- NiPtSb4 in P2/m, (100) surface, ending in half a plane of Pt over Sb: r²SCAN tensile surface stress averaged over directions 1.0 N/m